First-principles data

PBEsol predicts that Fe2PtNi (Cmmm) (+3% biaxial strain in the (010) plane, other dimensions held) (remark: doubtful) has an energy relative to the unstrained cell of 31.27 meV/atom.